Co$_2$Pt$_2$Cu$_3$ (space group C2/m, no. 12); DFT-PBEsol; lowest optical phonon at the zone centre (negative if imaginary) 96.52 cm⁻¹
Sc$_6$In$_2$N (space group Fm-3m, no. 225), +1.5% biaxial strain in the (111) plane; rSCAN; density of states within about 0.2 eV of the Fermi level 0.999 states/eV per atom